Compound & Symmetry & System & Theory & Remark & Result \\
\hline
Ag6InGa8 & R-3 & neutral Ga vacancy (V_{Ga}) (9-fold site), 30-atom cell, from the pure elements & vdW-DF-cx & doubtful: it includes the strain energy of another functional's geometry & ΔEf 0.49 eV \\
CsCaSbBr6(11-20) & P312 & 14.7 Å film & HSE06 & - & ionization energy 6.99 eV \\
Mn2IrSi & F-43m & (110) surface, 4.1 Å film & HISS & - & calculated bandgap 0.00 eV \\
Ti6Cr2C3N5 & P1 & neutral C vacancy (site 1 of 3), 32-atom cell & r2SCAN & - & average displacement of first-nearest-neighbor atoms away from the defect site 0.084 Å; greatest distance moved by any host atom 0.114 Å \\
Rh4PtAl5 & P4/mmm & - & r2SCAN & - & lattice parameter a 2.950 Å; unit-cell edge length c 15.46 Å; calculated density 9.148 g/cm3; average nearest-neighbour interatomic distance 2.586 Å; minimum interatomic distance 2.572 Å \\
Ni8P(110) & I4/mmm & 10.3 Å film & r2SCAN & doubtful & E_surf 2.62 J m⁻² \\
Zr3TiN & R-3m & C substitutional on N (C_{N}), 1 in 7 & PBEsol & - & substitutional energy 2.61 eV \\
HfZrTa2Ge2 & I4mm & W substitutional on Ta (W_{Ta}), 1 in 10 & PBEsol & - & substitutional energy 0.32 eV \\
HfPtNiIn & F-43m & (110) surface, 6.8 Å film & r2SCAN & - & density of states N(E) averaged over approximately EF ± 0.2 eV 0.524 states/eV per atom \\
KSnH(100) & Ama2 & 11.7 Å film & HSE06 & - & EA 2.53 eV \\
LaCoGe3(100) & I4mm & 4.3 Å film & PBEsol & - & vacuum work function 4.22 eV \\
W2S2SeTe & P3m1 & Sb substitutional on Te (Sb_{Te}) (site 1 of 2), 1 in 8 & HSE06 & - & calculated energy gap between occupied and unoccupied states 0.000 eV \\
U2Co2Sn & P4/mbm & - & r2SCAN & doubtful & net magnetic moment μ 0.51 Bohr magnetons per atom \\
Sc10Sn3Sb3 & P-62m & neutral Sn vacancy (V_{Sn}), 32-atom cell & r2SCAN & - & density of states N(E) averaged over approximately EF ± 0.4 eV 0.872 states/eV per atom \\
Mg2LaY2 & Cmcm & - & HSE12s & - & density of states N(E) averaged over approximately EF ± 0.2 eV 1.078 states/eV per atom \\
hexagonal perovskite Ba5Nb4O15 & - & Ir substitutional on Nb (Ir_{Nb}) (6-fold site), 1 in 4 & HSE06 & doubtful: it includes the strain energy of another functional's geometry & substitutional energy 8.74 eV \\
Sr3Au2Sn4 & C2/m & - & optB88-vdW & - & atomic volume 29.6 A^3/atom \\
CoAgAl & I4mm & - & HSE03 & - & calculated bandgap 0.00 eV \\
CaNiSi3 & I4mm & (100) surface, 6.1 Å film & HSE12s & - & density of states N(E) averaged over approximately EF ± 0.2 eV 0.387 states/eV per atom \\
CdPtRh2O6 & Cmmm & N substitutional on O (N_{O}) (2-fold site), 1 in 24 & SevenNet-l3i5 (machine-learned potential) & - & substitutional energy 3.09 eV \\
tetragonal zircon BiVO4 & - & Al substitutional on vanadium (Al_{V}), 1 in 6 & HSE06 & - & calculated widest DOS gap near the Fermi level EF 3.187 eV; calculated energy gap between occupied and unoccupied states 0.000 eV \\
Pd2AuAgSn4 & P-3m1 & - & SevenNet-l3i5 (machine-learned potential) & - & bulk elastic modulus 75 GPa \\
La2PTe & R3m & neutral P vacancy (V_{P}), 28-atom cell & PBEsol & - & density of states N(E) averaged over approximately EF ± 0.4 eV 0.587 states/eV per atom \\
Sc4C2F3 & - & B substitutional on C (B_{C}) in a sheet, 1 in 8 & r2SCAN & - & lattice parameter a 3.303 Å; separation of the outermost nuclei along the surface normal 10.31 Å; average distance from the dopant site to its 6 nearest neighbors 2.299 Å; relative variation of the area per atom 1.171 % \\
ScNiGa5 & P4/mmm & - & r2SCAN & - & density of states N(E) averaged over approximately EF ± 0.4 eV 0.329 states/eV per atom \\
wolframite-type InVO4 & P2/c & Sb substituting for In, 1 in 4 & RS-DDH & - & calculated widest DOS gap near the Fermi level EF 1.786 eV; calculated energy gap between occupied and unoccupied states 1.786 eV \\
CsCrTe2(11-20) & R-3m & 4.1 Å film & PBEsol+SOC & - & net magnetic moment μ 0.75 Bohr magnetons per atom \\
Cd3HgS3Se & R3m & Al substituting for Hg, 1 in 4 & r2SCAN & - & substitutional energy -1.42 eV \\
Ti3IrO & I4/mcm & In substituting for Ir, 1 in 8 & PBEsol & - & density of states N(E) averaged over approximately EF ± 0.4 eV 0.862 states/eV per atom \\
MoNi2(001) & I4/mmm & 5.4 Å film & r²SCAN+rVV10 & - & vacuum work function 4.08 eV \\
HfZrBi & Pnma & Mg substitutional on Bi (Mg_{Bi}), 1 in 8 & PBEsol & - & substitutional energy 1.85 eV \\
HCrO2 & Cc & neutral O vacancy (V_{O}) (site 2 of 2), 32-atom cell & MS-PBEl & - & net spin magnetic moment per cell 0.000 μB; highest spin moment of any atom 3.168 μB \\